CrB-type calcium monosilicide [#63], +0.8% biaxial strain in the (001) plane; optB86b-vdW; density of states within about 0.2 eV of the Fermi level: 0.452 states/eV per atom; mean Fermi velocity: 3.684 10⁵ m/s; energy relative to the unstrained cell: 1.067 meV/atom; mean in-plane stress, positive in tension: 0.939 GPa
tetragonal InCuPt2 [#123], on the lattice of Pt2CuAl; r2SCAN; density of states within about 0.2 eV of the Fermi level: 0.192 states/eV per atom; mean Fermi velocity: 8.152 10⁵ m/s
WSiAs [P4/nmm]; PBEsol; density of states within about 0.2 eV of the Fermi level: 0.505 states/eV per atom; shear modulus (Hill average): 85.33 GPa; Young's modulus (Hill average): 222.1 GPa; elastic constant C11: 243.1 GPa; elastic constant C12: 164.5 GPa; elastic constant C13: 138.5 GPa
orthorhombic PdSr [#63]; vdW-DF2; density of states within about 0.2 eV of the Fermi level: 0.253 states/eV per atom; mean Fermi velocity: 3.511 10⁵ m/s
tetragonal ScCo2Si2 [#139]; PBEsol; density of states within about 0.2 eV of the Fermi level: 0.512 states/eV per atom; shear modulus (Hill average): 96.60 GPa; Young's modulus (Hill average): 243.9 GPa; elastic constant C11: 270.0 GPa; elastic constant C12: 125.1 GPa; elastic constant C13: 113.0 GPa
trigonal MoWTaAs3 [#156], on the lattice of TaWMoP3; PW91; density of states within about 0.2 eV of the Fermi level: 0.453 states/eV per atom
cubic AlCuRh [#216], on the lattice of AgCuAl; PBEsol; density of states within about 0.2 eV of the Fermi level: 0.528 states/eV per atom; mean Fermi velocity: 5.152 10⁵ m/s; Drude plasma energy (mean over directions): 4.976 eV; resistivity times mean free path, ρλ (mean over directions): 11.85 10⁻¹⁶ Ω m²
Ag2CuAl [I-4m2]; r2SCAN; density of states within about 0.2 eV of the Fermi level: 0.300 states/eV per atom; mean Fermi velocity: 10.74 10⁵ m/s; elastic constant C11: 120.4 GPa; elastic constant C12: 135.4 GPa; elastic constant C13: 105.0 GPa; elastic constant C33: 156.9 GPa
anti-CdI2-type tantalum hemicarbide, at 6 GPa; r2SCAN; density of states within about 0.2 eV of the Fermi level: 0.215 states/eV per atom; mean Fermi velocity: 5.025 10⁵ m/s; Drude plasma energy (mean over directions): 3.884 eV; Drude plasma energy (in the basal plane): 3.744 eV; resistivity times mean free path, ρλ (mean over directions): 21.96 10⁻¹⁶ Ω m²; resistivity times mean free path, ρλ (in the basal plane): 23.52 10⁻¹⁶ Ω m²
orthorhombic MoNbN2 [#25], on the lattice of WMoN2; PBEsol; density of states within about 0.2 eV of the Fermi level: 0.375 states/eV per atom; mean Fermi velocity: 4.907 10⁵ m/s; Drude plasma energy (mean over directions): 5.223 eV; resistivity times mean free path, ρλ (mean over directions): 10.04 10⁻¹⁶ Ω m²
bcc silver; SCC-DFTB (tight binding); density of states within about 0.2 eV of the Fermi level: 0.349 states/eV per atom; mean Fermi velocity: 11.52 10⁵ m/s; energy relative to the fcc structure: 9.73 meV/atom
B2 AuY; r2SCAN; density of states within about 0.2 eV of the Fermi level: 0.531 states/eV per atom; mean Fermi velocity: 6.763 10⁵ m/s; Drude plasma energy (mean over directions): 5.517 eV; resistivity times mean free path, ρλ (mean over directions): 12.26 10⁻¹⁶ Ω m²